DFT results

| crystal | case | method | remark | result |
|---|---|---|---|---|
| Si32P4O74 model of phosphosilicate glass with one phosphorus atom per eight silicon atoms | reaction P=O + H2O → P(OH)-OH of one molecule with one P=O bond, at one 1.45 Å bond picked as typical, with the attacked P bonded to O at 1.45, O at 1.55, O at 1.55 and O at 1.59 Å, and the double bond's O to 1 P, in the product | r²SCAN+rVV10 | the glass is a bond-switching model | distance from the attacked P to the double bond's O 1.56 Å; distance from the attacked P to the molecule's O 1.69 Å; distance from the molecule's O to the transferred H 2.17 Å; distance from the double bond's O to the transferred H 0.98 Å |
| borophosphosilicate glass (Si28B6P4O75, B:P:Si = 3:2:14) | reaction P=O + NH3 → P(NH2)-OH of one molecule with one P=O bond, at one 1.46 Å bond picked for a low product, with the attacked P bonded to 4 O, and the double bond's O to 1 P, with the molecule beside it, before it reacts | r²SCAN+rVV10 | the glass is a bond-switching model; other bonds change too | distance from the attacked P to the double bond's O 1.46 Å; distance from the attacked P to the molecule's N 3.81 Å; distance from the molecule's N to the transferred H 1.04 Å; distance from the double bond's O to the transferred H 1.84 Å |